Simulation summary

Q: What does HSE06 give for Ni2O(SO4) (space group I41/amd)?
A: The mean altermagnetic spin-splitting energy calculated with the HSE06 hybrid functional is 0.126 eV.

Q: What does r²SCAN+rVV10 give for triclinic ZrW2O7 (space group No. 2)?
A: The density ρ is 8.01 g cm⁻³, the energy above the convex hull of competing phases is 47 meV atom⁻¹, the cohesive energy is 6.96 eV atom⁻¹ and the N(EF) is 0.06 per eV per atom.

Task: estimate the r²SCAN result for allabogdanite (Fe2P) (space group Pnma).
Answer: r2SCAN saturation magnetization μ_0M_s 1.07 T

Task: estimate the r²SCAN result for the (311) face of cubic Fe2TiSb (space group No. 225).
Answer: E_vac − EF 3.78 eV

Q: What does HSEsol give for KTlBiF6 (space group Pmmm)?
A: The magnetic moment is 0.00 μ_B/atom.

Task: estimate the r²SCAN result for cubic FeRu3 (space group No. 221).
Answer: compression modulus 255 GPa

Q: What does r²SCAN give for triclinic LiLa2YHfTiO9 (space group No. 2)?
A: The density ρ is 6.61 g cm⁻³, the energy above the convex hull of competing phases is 41 meV atom⁻¹ and the cohesive energy is 6.92 eV atom⁻¹.

Task: estimate the r²SCAN result for LiTaNb2N4 (space group Pbcn).
Answer: shear modulus 196 GPa and elastic modulus (E) 474 GPa

Task: estimate the r²SCAN result for Lu2B4O9 (space group Pc).
Answer: formation energy per atom -3.02 eV atom⁻¹

Q: What does r²SCAN give for tetragonal Ti3FeCo4B2 (space group No. 127)?
A: The V/N is 10.8 Å3/atom.

Q: What does PBEsol+DMFT at 600 K with a fixed double counting, paramagnetic give for cubic ScNi3H (space group No. 221) (double counting: fixed, bands: pbesol, kelvin: 600)?
A: The DMFT gap in the paramagnetic phase is 0.0 eV, the DFT+DMFT mass enhancement factor is 1.14, the linear specific-heat coefficient γ (DMFT, per f.u.) is 3.5 mJ/(mol K²), the largest screened local moment along one axis from paramagnetic DMFT is 0.00 μB and the largest DMFT instantaneous on-site magnetic moment (z component) is 0.98 μB.

Task: estimate the r²SCAN result for orthorhombic Ca7B2 (space group No. 26).
Answer: formation energy per atom -0.10 eV atom⁻¹